DFT results

DFT-r2SCAN run on monoclinic Hf5MgN6 [C2/m, #12], dilute Cu solute finished: dilute heat of solution of Cu = 1.53 eV, E_sol(Cu) at the solubility limit = 1.53 eV, volume change per Cu solute atom = -0.2 Å³, enthalpy of solution at saturation relative to that from the pure element = 0.00 eV
DFT-r2SCAN run on orthorhombic NiSi [Pnma, #62], dilute Cu solute finished: dilute heat of solution of Cu = 0.52 eV, E_sol(Cu) at the solubility limit = 0.59 eV, volume change per Cu solute atom = 2.3 Å³
DFT-r2SCAN run on Nb3B4 [Immm], dilute Cu solute finished: dilute heat of solution of Cu = 1.33 eV, E_sol(Cu) at the solubility limit = 1.33 eV, volume change per Cu solute atom = 7.5 Å³, enthalpy of solution at saturation relative to that from the pure element = 0.00 eV
DFT-r2SCAN run on orthorhombic RhRu2 [Cmcm, #63], dilute Cu solute finished: dilute heat of solution of Cu = 0.53 eV, E_sol(Cu) at the solubility limit = 0.53 eV, volume change per Cu solute atom = -1.4 Å³, enthalpy of solution at saturation relative to that from the pure element = 0.00 eV
DFT-r2SCAN run on orthorhombic CW2, dilute Cu solute finished: dilute heat of solution of Cu = 1.35 eV, E_sol(Cu) at the solubility limit = 1.35 eV, volume change per Cu solute atom = -1.4 Å³, enthalpy of solution at saturation relative to that from the pure element = 0.00 eV
DFT-r2SCAN run on rhombohedral Hf4N5Sc [R-3m, #166], dilute Cu solute finished: dilute heat of solution of Cu = 1.09 eV, E_sol(Cu) at the solubility limit = 1.09 eV, volume change per Cu solute atom = -0.8 Å³, enthalpy of solution at saturation relative to that from the pure element = 0.00 eV
DFT-r2SCAN run on tetragonal TaVW [P4/nmm, #129], dilute Cu solute finished: dilute heat of solution of Cu = 0.47 eV, E_sol(Cu) at the solubility limit = 0.47 eV, volume change per Cu solute atom = -3.2 Å³, enthalpy of solution at saturation relative to that from the pure element = 0.00 eV
DFT-r2SCAN run on rhombohedral C4NbZr3 [R-3m, #166], dilute Cu solute finished: dilute heat of solution of Cu = 2.30 eV, E_sol(Cu) at the solubility limit = 2.30 eV, volume change per Cu solute atom = 9.7 Å³, enthalpy of solution at saturation relative to that from the pure element = 0.00 eV
DFT-r2SCAN run on monoclinic CHf6N5 [C2/m, #12], dilute Cu solute finished: dilute heat of solution of Cu = 1.34 eV, E_sol(Cu) at the solubility limit = 1.34 eV, volume change per Cu solute atom = -0.7 Å³, enthalpy of solution at saturation relative to that from the pure element = 0.00 eV
DFT-r2SCAN run on tetragonal IrTa4 [I4/m, #87], dilute Cu solute finished: dilute heat of solution of Cu = -0.01 eV, E_sol(Cu) at the solubility limit = -0.01 eV, volume change per Cu solute atom = -0.3 Å³, enthalpy of solution at saturation relative to that from the pure element = 0.00 eV
DFT-r2SCAN run on Ru3Rh [P63/mmc], dilute Cu solute finished: dilute heat of solution of Cu = 0.65 eV, E_sol(Cu) at the solubility limit = 0.65 eV, volume change per Cu solute atom = -1.1 Å³, enthalpy of solution at saturation relative to that from the pure element = 0.00 eV
DFT-r2SCAN run on TaW5 [Cmmm], dilute Cu solute finished: dilute heat of solution of Cu = 1.83 eV, E_sol(Cu) at the solubility limit = 1.83 eV, volume change per Cu solute atom = -4.6 Å³, enthalpy of solution at saturation relative to that from the pure element = 0.00 eV
DFT-r2SCAN run on ScAg4 [I4/m], dilute Cu solute finished: dilute heat of solution of Cu = 0.27 eV, E_sol(Cu) at the solubility limit = 0.37 eV, volume change per Cu solute atom = -5.2 Å³, enthalpy of solution at saturation relative to that from the pure element = 0.10 eV
DFT-r2SCAN run on trigonal Fe8Hf3Nb [P3m1, #156], dilute Cu solute finished: dilute heat of solution of Cu = 0.49 eV, E_sol(Cu) at the solubility limit = 0.50 eV, volume change per Cu solute atom = -0.7 Å³, enthalpy of solution at saturation relative to that from the pure element = 0.01 eV
DFT-r2SCAN run on orthorhombic C3Ta2Ti [Immm, #71], dilute Cu solute finished: dilute heat of solution of Cu = 2.42 eV, E_sol(Cu) at the solubility limit = 2.42 eV, volume change per Cu solute atom = 8.3 Å³, enthalpy of solution at saturation relative to that from the pure element = 0.00 eV
DFT-r2SCAN run on monoclinic Ir3Rh7 [C2/m, #12], dilute Cu solute finished: dilute heat of solution of Cu = 0.06 eV, E_sol(Cu) at the solubility limit = 0.06 eV, volume change per Cu solute atom = -1.9 Å³, enthalpy of solution at saturation relative to that from the pure element = 0.00 eV